How well do first-principles methods describe spinel CuGa2O4?

Formation energy. Measurements give -1228 kJ/mol, or -1.8182 eV/atom (formation enthalpy, 298 K). Calculations give -1.389 eV/atom with DFT (PBE), -1.576 eV/atom with MACE-MPA-0 (machine-learned potential), -1.482 eV/atom with SOGGA and -1.517 eV/atom with DFT (PBEsol).

Density. Measurements give 6.17 g/cm³ (spinel, X-ray density). Calculations give 6.131 g/cm³ with DFT (PBEsol), 6.156 g/cm³ with r2SCAN meta-GGA and 5.892 g/cm³ with DFT (PBE).

Lattice constant a. In the lab it is 8.304 Å (spinel) and 8.31 Å (spinel). Calculations give 8.321 Å with r2SCAN meta-GGA, 8.443 Å with DFT (PBE) and 8.332 Å with DFT (PBEsol).